Task: estimate the MACE-MPA-0 (machine-learned potential) result for the (0 0 1) facet of W₃Ge₂Si₄ (space group No. 12) (13.5 Å film).
Answer: E_surf 2.53 J/m²

Task: estimate the LDA result for the (101̄0) facet of MnNiS₂ (space group No. 166) (5.8 Å film) (remark: doubtful).
Answer: work function 5.33 eV

Task: estimate the PBE result for the Al_In⁰ defect (site 2 of 4) in ordered In₀.₅Al₀.₅N (space group No. 156) (48-atom cell, from the pure elements).
Answer: defect formation energy -3.43 eV

Task: estimate the r2SCAN result for a sheet of ZrPI.
Answer: a 3.920 Å and distance between the outermost atomic planes 3.230 Å

Q: What does r2SCAN give for Cs2AgInCl4F2 (space group I4/mmm)?
A: The volume is 25.8 Å3/atom.

Q: What does MACE-MPA-0 (machine-learned potential) give for Sb substituting for Sn in GeSiCSn (space group R3m) (1 in 7)?
A: The energy of substitution is 0.70 eV.

Task: estimate the rev-vdW-DF2 result for the P_S defect (site 1 of 6) in Tl₄InNbS₆ (space group No. 8) (8.33% P).
Answer: a 21.49 Å, cell length b 3.988 Å, c-axis length 7.374 Å, average distance from the dopant site to its nearest neighbor 2.353 Å and change in average atomic volume -0.641 %

Q: What does MACE-MPA-0 (machine-learned potential) give for the (0 0 1) facet of W₂MoSi₆ (space group No. 21) (13.2 Å film)?
A: The E_surf is 1.79 J/m².

Task: estimate the r2SCAN result for the (1 1 1) facet of antifluorite magnesium germanide (3.7 Å film).
Answer: electron affinity 2.54 eV

Task: estimate the PBEsol result for the Cu_Cd defect in CdHg₂S₃ (space group No. 156) (1 in 4) (remark: doubtful: the moment doesn't fit the electron count, so bands are partly filled on this k-mesh).
Answer: net magnetic moment of the simulation cell (spin only) 0.500 μ_B and maximum site-projected spin moment 0.134 μ_B

Task: estimate the LDA result for a two-dimensional (2D) nanosheet of ordered Zr₀.₅Ti₀.₅S₃ (space group No. 6) (1 layer) (remark: doubtful).
Answer: electron affinity 5.48 eV

Q: What does WC give for a (001)-oriented film of scandium monosulfide (about 8 Å thick)?
A: The electronic density of states near the Fermi level (within about 0.2 eV) is 0.469 states/eV per atom.